First-principles data

When CsErCdTe3 (Cmcm) (-0.75% uniaxial strain along [001]) is calculated with SevenNet-l3i5 (machine-learned potential), the energy difference ΔE with respect to the unstrained lattice is 0.256 meV per atom and the longitudinal stress in uniaxial tension (+) or compression (−) is -0.280 GPa.

We ran MACE-MPA-0 (machine-learned potential) on HfSiO$_4$ (I4$_1$/amd, tetragonal) (+0.5% biaxial strain in the (001) plane) and found that its energy difference ΔE with respect to the unstrained lattice is 0.648 meV per atom and its mean in-plane normal stress in the tension-positive convention is 1.854 GPa.

When 4H-Ag (P63/mmc) (+2% uniaxial strain along [11-20]) is calculated with MACE-MPA-0 (machine-learned potential), the energy difference ΔE with respect to the unstrained lattice is 1.400 meV per atom and the longitudinal stress in uniaxial tension (+) or compression (−) is 1.149 GPa.

We ran PET-MAD-S 1.6+D3(BJ) (machine-learned potential) on Lu2O3 (Cmcm) (-1% biaxial strain in the (010) plane) and found that its energy difference ΔE with respect to the unstrained lattice is 2.297 meV per atom and its mean in-plane normal stress in the tension-positive convention is -3.178 GPa.